Computed values

Within RPBE//r2SCAN+rVV10, the reaction AcOH → C2H3O* + O* + H* (in which further bonds part too; AcOH = acetic acid) on bare Mo(110) (1.12 nm² cell) (remark: not checked against measurements; other bonds change too) is found to have a ΔE_rxn (separated reactants → adsorbed products) of -2.66 eV. Within ωB97M-V/SMD//B3LYP-D4 with 12 explicit outer waters plus a DLPNO-CCSD(T) correction found without them, the aqueous equilibrium [YF4(H2O)3]⁻ + F⁻ ⇌ [YF5(H2O)]²⁻ + 2 H2O (remark: the same calculation in ωB97M-V/SMD missed its lab check; the method's mean absolute error on like measurements is 2.3 log units) is found to have a decadic logarithm of the complexation constant at 25 °C of -0.7. Within r2SCAN + Boltzmann transport with a constant mean free path, Sc4Ir7Ge6 in Im-3m (r2SCAN structure) (remark: not checked against measurements) is found to have a transverse orbital magnetoresistance Δρ/ρ at Bλ = 100 T nm (averaged over three axes) of 0.49 %, a transverse orbital magnetoresistance Δρ/ρ at Bλ = 1000 T nm (averaged over three axes) of 20 %, a three-axis-averaged longitudinal orbital magnetoresistance at Bλ = 100 T·nm of 0.33 % and a three-axis-averaged longitudinal orbital magnetoresistance at Bλ = 1000 T·nm of 10 %. Within a collision-limit estimate on CCSD(T)//PBE0-D3(BJ), the gas-phase reaction Zr(iBu)Cl3 → ZrCl3 + iBu (remark: not checked against measurements) is found to have a log10 of an upper bound on the high-pressure rate constant in s⁻¹ at 200 °C of -11.8, a log10 of an upper bound on the high-pressure rate constant in s⁻¹ at 300 °C of -6.3 and a log10 of an upper bound on the high-pressure rate constant in s⁻¹ at 400 °C of -2.4. Within ωB97X-D3(BJ), the gas-phase protonolysis TS for WCl6 + N2H4 → W(NH2NH)Cl5 + HCl (singlet path) is found to have an imaginary frequency ν‡ (absolute value) of 518 1/cm and a total Hirshfeld charge of the reactant 1 fragment of -0.16 e. Within r2SCAN+rVV10, the reaction O-H* + Ru(EtCp)2 → O-Ru(EtCp)* + EtCpH (Ru(EtCp)2 = bis(ethylcyclopentadienyl)ruthenium) at a full inhibitor layer of aniline (bound by aniline + OH* → C6H6N* + H2O; 3.6 per nm²), less one molecule per cell, on w-CoO(0001) with a bridging OH density of 5.7 × 10¹⁴ cm⁻² (Co native oxide model) (1.40 nm² cell) (remark: the reference layer relaxed to a lower form) is found to have a Bader partial charge on the reacting H atom in the transition-state structure of 0.37 e, a Bader partial charge on the reacting Ru atom in the transition-state structure of 0.78 e and a Bader partial charge on the reacting C atom in the transition-state structure of -0.23 e. Within r2SCAN on HSE06 geometries, Ge on the Si site complexed with H at an interstitial site in low quartz (silicon dioxide) (charge 0, spin 1/2, about C1 symmetry, nucleus: Si with 4 O at 1.60 to 1.61 Å, 3.21 Å from the atom with the most spin) (remark: this charge is never the stable one) is found to have a net spin within the atom's Voronoi cell of 0.006 electrons. Within B2GP-PLYP-D3(BJ)//ωB97X-D3(BJ), the gas-phase dissociative electron attachment e⁻ + c-C4HF7 → C4HF6⁻ (SMILES F[C]1C(F)C(F)(F)C1(F)F) + F (parent molecule: heptafluorocyclobutane) (remark: not checked against measurements) is found to have an Eth (thermochemical, 0 K) of 2.14 eV. Pd on the Ga site in gallium(III) arsenide was studied in r2SCAN with HSE06 band edges (remark: spin-orbit coupling matters here, and is left out; may be too deep; less sure for a partly filled d or f shell; a charge may not be stable; a lower state may be missing), where its (-1/-2) double acceptor level above the valence band equals 1.19 eV and its (-1/-2) double acceptor level below the conduction band equals 0.16 eV. The crystal surface cut parallel to the (1 1 -1) plane of tungsten silicide (C11b structure, unreconstructed, vicinal to (110), second lowest-energy edge termination in PBEsol at midway chemical potentials, whose least coordinated atom is Si with 5 neighbours, stoichiometric) was studied in RPBE on rescaled PBEsol geometries (remark: not checked against measurements), where its E_surf equals 2.2 J/m2. Within PBE0-D3(BJ)//ωB97X-D3(BJ), the gas-phase EI fragmentation pathway FeF2(CO)4 + e⁻ → [FeF2(CO)3]⁺ + CO + 2e⁻ (remark: not checked against measurements; a ground state's spin is unsure) is found to have an Eth (thermochemical, 0 K) of 8.79 eV. an isolated slab of 6 cation layers cleaved from bulk brookite TiO2 parallel to (100) (indexed on a 9.2 × 5.4 × 5.1 Å cell, with 1 × (O replaced by NH) on each face per 28 Å² cell) was studied in r2SCAN on r2SCAN+rVV10 geometries (remark: not checked against measurements; sensitive to the arrangement of H), where its magnitude of the vacuum potential step across the slab equals 0.01 eV.